DFT results

formula  case  theory  remark  initial-state O 1s core-level binding energy shift relative to the O average in the defect-free film [eV]  initial-state ΔBE(O 1s) vs. the same atom without the defect [eV]
low-density amorphous InGaZnO4 (4.75 g/cm³)  O atom (bonded to 1 In, 1 Ga and 2 Zn; to 1 Ga and 2 Zn without the defect; 2.93 Å from the defect) at interstitial H (charge -1; as H on metal; nearest metals Ga at 1.5 Å, Ga at 3.6 Å, Ga at 3.6 Å and Zn at 3.9 Å)  DFT (r2SCAN)  not checked against measurements; a learned potential made the glass; usually not the lowest form at this charge; without the cell's charged background, about 0.2 eV higher per unit of positive charge; with the core hole its sign may differ  -0.29  -0.27